Computed values

Q: What does r2SCAN+rVV10 give for Ga2GeTe [I-42d, #122]?
A: The elongation of the crystal's equilibrium form is 1.04, the equilibrium morphology flatness is 1, the percentage of total facet area from the dominant form in the equilibrium morphology is 38 %, the mean surface energy of the equilibrium morphology is 0.76 J m-2, the formation energy of a 5 nm nanoparticle is -0.070 eV/atom and the particle sphericity from the Wulff construction is 0.96.